DFT results

NaAgZrCl6 (P-31c) was studied in r2SCAN+rVV10 shifted to the HSE06 gap, where its onset of direct absorption at 1 per μm equals 3.92 eV, its calculated onset above band gap equals 0.06 eV, its onset of direct absorption at 10 per μm equals 3.95 eV, its direct absorption at 589 nm equals 0.00 per μm and its efficiency of an ideal solar cell 0.5 μm thick by direct absorption equals 0.1 %.
NaCoIO6 (P312) was studied in r2SCAN meta-GGA, where its electron effective mass equals 18.00 m_e.